Calculated properties

crystal & symmetry & theory & result \\
\hline
tricesium phosphate (Cs$_3$PO$_4$) & No. 62 & DFT-r2SCAN & elastic modulus c$_{11}$ 51.2 GPa; elastic modulus c$_{12}$ 26.4 GPa; elastic modulus c$_{13}$ 25.3 GPa; elastic modulus c$_{22}$ 43.9 GPa; elastic modulus c$_{23}$ 22.9 GPa; elastic modulus c$_{33}$ 41.4 GPa \\
Te6 Ti3 V1 & No. 148 & r2SCAN+rVV10 & elastic modulus c$_{15}$ 4.1 GPa \\
Ge1 Sc3 Te2 & No. 15 & DFT-r2SCAN & elastic modulus c$_{44}$ 57.9 GPa; elastic modulus c$_{55}$ 55.9 GPa; elastic modulus c$_{66}$ 43.8 GPa; elastic modulus c$_{15}$ -10.1 GPa; elastic modulus c$_{25}$ 15.9 GPa; elastic modulus c$_{35}$ 1.3 GPa \\
Cl3 O12 Y1 & No. 176 & DFT-r2SCAN & elastic modulus c$_{11}$ 43.0 GPa; elastic modulus c$_{12}$ 20.6 GPa; elastic modulus c$_{13}$ 33.3 GPa; elastic modulus c$_{33}$ 90.2 GPa; elastic modulus c$_{44}$ 16.3 GPa \\